Computed values

* surface-hydroxylated m-ZrO2(-111) (4.5 OH_br/nm²), F atom (bonded to Zr of the surface; one of 2 alike) of reacted XeF2 (split into Xe (with no bond to the surface) and 2 × F (on Zr)), coverage 0.75 × 10¹⁴ cm⁻²: r²SCAN+rVV10 (remark: other products may be lower) bond length F-Zr (to the surface) 1.94 Å, height above the adsorbate-free surface's top heavy atom 1.0 Å